Calculated properties

Within LAK on r²SCAN geometries, a Ga atom (bonded to 4 O; 3.66 Å from the defect) at an O vacancy (charge +2; the missing O was bonded to 1 In, 2 Ga and 1 Zn; nearest metals Ga at 2.1 Å, Ga at 2.2 Å, In at 2.5 Å, Zn at 2.8 Å and Ga at 3.7 Å) in reduced-density amorphous InGaZnO<sub>4</sub> (ρ = 5.53 g cm⁻³) (remark: such values missed their lab check; a learned potential made the glass; the sign means little, as η is near 1) is found to have a gallium-71 quadrupolar coupling C_Q of -19.1 MHz.